First-principles data

formula	space group	case	method	remark	result
Hf₂InC (112̄0) surface	R3m, #160	9.8 Å thick	r²SCAN+SOC	-	density of states N(E) averaged over approximately E_F ± 0.2 eV 0.644 states/eV per atom
Mo₄As₃P	Pm, #6	-	r2SCAN	-	transverse sound velocity v_t of the polycrystalline aggregate 3.368 km/s; elastic-constant Debye temperature T_D 444.9 K
LuPtP (112̄0) surface	P6̄m2, #187	8.1 Å thick	PBEsol	-	density of states N(E) averaged over approximately E_F ± 0.2 eV 0.370 states/eV per atom
Hf₂GeSiO₈	Cmmm, #65	neutral Oᵢ, supercell size: 24 atoms	r2SCAN	-	max. displacement of host atoms 0.616 angstrom
Sc₅Co₄Sn (110) surface	P4/mmm, #123	4.3 Å thick	r2SCAN	doubtful	γ_surf 1.53 J m⁻²
InZnBr₃	P1, #1	neutral Zn_In (site 2 of 2), supercell size: 30 atoms	PBEsol	-	calculated largest spacing between adjacent energy levels near the Fermi level 1.403 eV; calculated occupied-unoccupied gap 0.396 eV
Sc₂Se	P3̄m1, #164	-	AM05	-	density of states N(E) averaged over approximately E_F ± 0.4 eV 1.147 states/eV per atom
TiIrNi₂Ge₂	P4mm, #99	-	SevenNet-0 (machine-learned potential)	-	V/N 13.8 A^3/atom